DFT results

We ran r²SCAN on MnAlSi [I4mm, No. 107] (at a temperature of 600 K) and found that its lattice contribution to the thermal conductivity along a within one grain of size 100 nm is 14 W/m·K, its b-axis lattice thermal conductivity of a single 100 nm grain is 14 W/m·K and its intragrain lattice thermal conductivity along c for a grain size of 100 nm is 13 W/m·K.